Simulation summary

[DD-RSH-CAM] rutile GeO2 [P42/mnm], W on Ge's site: emission FWHM at room temperature for electron capture in charge state +2 = 0.71 eV
[DD-RSH-CAM] magnesium zinc selenide (MgZnSe2) [P-4m2], Ti interstitial, alloy with an ordered atomic arrangement (remark: a lower state may be missing; this method missed its lab check on levels): emission FWHM at room temperature for hole capture in charge state +1 = 0.32 eV
[HSE06] magnesium zinc selenide (MgZn7Se8) [F-43m], Mg-site Pt, alloy with an ordered atomic arrangement: emission FWHM at room temperature for hole capture in charge state -1 = 0.27 eV
[DD-RSH-CAM] orthorhombic Sb2S3, Sb-site C, at the 4c position, 5 × S at ⟨d⟩ = 2.70 Å (remark: a charge may not be stable; this method missed its lab check on levels): emission FWHM at room temperature for hole capture in charge state -1 = 0.32 eV
[DD-RSH-CAM] ZrSiO4 [I41/amd], Ta on Zr's site (remark: this method missed its lab check on levels): emission FWHM at room temperature for hole capture in charge state 0 = 0.75 eV
[HSE06] trigonal LiNbO3, Li-site Ba (remark: this method missed its lab check on levels): emission FWHM at room temperature for hole capture in charge state 0 = 0.45 eV
[DD-RSH-CAM] hafnium zirconium oxide (HfZrO4) [P21], Zr-site Rh, alloy with an ordered atomic arrangement: emission FWHM at room temperature for hole capture in charge state -2 = 0.78 eV